SrLaYF8 (space group C2) by SCAN+rVV10 (remark: doubtful: it includes the strain energy of another functional's geometry) → energy relative to the composition-weighted average of SrY₂F₈ and SrLa₂F₈ in their C2/m forms 9.168 meV atom⁻¹